Computed values

Formula & Symmetry & Functional & Result \\
\hline
MgO20Ti11 & Pm, No. 6 & r2SCAN+U shifted to the HSE06 gap & theoretical absorption threshold measured from the band-gap energy 0.15 eV; direct absorption edge (α = 10 μm⁻¹) 1.54 eV; direct absorption coefficient at 589 nm 13 per μm; limiting efficiency of a 0.5-micrometre-thick solar cell based on the direct absorption spectrum 29.0 % \\
Sc2Pt3In & P-3m1 & DFT-r2SCAN & dip position in the reflection spectrum 460 nm; reflectance at the dip minimum 28 % \\
NiSnF6·6H2O & R-3, No. 148 & r2SCAN+U+rVV10 shifted to the HSE06 gap & refractive index for 589 nm light polarised normal to the c axis 1.42; c-axis refractive index at 589 nm 1.44 \\
ThCr2Si2-type Co2LaP2 & - & DFT-r2SCAN & elastic stiffness constant C11 247 GPa; elastic stiffness constant C12 44.5 GPa; elastic stiffness constant C13 101 GPa; elastic stiffness constant C33 136 GPa; elastic stiffness constant C44 74.9 GPa; elastic stiffness constant C66 75.8 GPa \\
AlCo4 & I4/m, No. 87 & DFT-r2SCAN & net magnetic moment μ 1.30 Bohr magnetons per atom \\
strontium hafnium sulfide & P21/m, No. 11 & r2SCAN shifted to the HSE06 gap & theoretical absorption threshold measured from the band-gap energy 0.51 eV; direct absorption edge (α = 10 μm⁻¹) 3.28 eV; direct absorption coefficient at 589 nm 0.032 per μm; limiting efficiency of a 0.5-micrometre-thick solar cell based on the direct absorption spectrum 12.3 % \\
PbGaF5 & C2/c & DFT-r2SCAN & average partial charge on lead by Bader partitioning 1.67 e; average partial charge on gallium by Bader partitioning 2.21 e; average partial charge on fluorine by Bader partitioning -0.78 e \\
Bi2La6Se3Te & C2/m, No. 12 & r2SCAN+rVV10 & volume 31.7 Å³ per atom \\
Ag4F8Fe & C2/m, No. 12 & r2SCAN+U & logarithmic derivative of the magnetic moment with respect to volume 0.03; bulk modulus 30.0 GPa \\
GeLa2S & R-3m, No. 166 & r2SCAN+rVV10 & magnitude of the Ge quadrupole coupling constant 1.04 MHz; Ge NQR frequency ν_NQR (highest line) 0.173 MHz; EFG tensor eigenvalue Vzz for S -1.49 ×10²¹ V/m²; (Vxx − Vyy)/Vzz at the S site 0.00; magnitude of the S quadrupole coupling constant 2.49 MHz; S NQR frequency ν_NQR (highest line) 1.25 MHz \\
BiTi3 & Pm-3n, No. 223 & DFT-r2SCAN & Im ε_inter at ħω = 3 eV 11; Im ε_inter at ħω = 5 eV 8.9 \\
CsF6MoV & Imma, No. 74 & DFT-HSE06 & theoretical bandgap energy 2.05 eV \\